hybrid DFT (HSE06) run on SrGaB2S3O3 (space group P1) (remark: doubtful: the cell and its end members may not have kept one structure) finished: formation energy referenced to the R-3 phases of SrGaB2O6 and SrGaB2S6 = -77.78 meV per atom